DFT results

crystal & space group & case & measured & functional & calculated band gap [eV] \\
\hline
RbCdInI4Br2 & C2 & +1.5% biaxial strain in the (001) plane, other dimensions held & - & DFT-r2SCAN & 2.3 \\
Ba1 Ni1 O6 Sr1 V1 & No. 216 & - & - & DFT-HSE06 & 0.0 \\
Cs2 O2 Sn1 & No. 2 & same cell size and shape as Cs2PbO2 & - & r2SCAN0 & 3.2 \\
iridium (Ir) & - & +4.5% shear, axes [110] and [001] & unstrained Ir (fcc, Fm-3m): band gap = 0 eV (a metal, no gap) & DFT-HSE06 & 0.0 \\